Calculations on SSe2Sn2Te (Cm) with AFQMC yield a cohesive energy per atom of 3.207 eV per atom.
Calculations on F6VZn (R-3m) with PBEsol (remark: without LO-TO splitting) yield a highest-frequency Γ mode without LO–TO splitting of 583 cm⁻¹.
Calculations on O2Si (P2_1/c) (-2.4% biaxial strain in the (001) plane) with r²SCAN yield a strain-induced change in total energy of 0.932 meV/atom and an average in-plane stress (tensile positive) of -0.669 GPa.
With OFR2, we obtain for Ga2NiZr6 (P-62m) a volume per atom of 19.5 A^3/atom.
Calculations on As7Mn2P (P1) with r²SCAN yield a volume per atom of 17.6 A^3/atom.
Calculations on AlCoCuW (P4mm) with PET-OMat-S (machine-learned potential) yield an E_f of 0.04 eV per atom.
With r²SCAN, we obtain for InAl3P4 (P3m1) (+4.5% shear strain between [0001] and [1-100]) a calculated band gap E_g of 1.74 eV.
With HSE06, we obtain for LaTi2InC (P4/mmm) (on the lattice of LaTi2AlC) a spin polarization around the Fermi energy of 43.50 % and a maximum atom-resolved spin moment of 0.788 μ_B.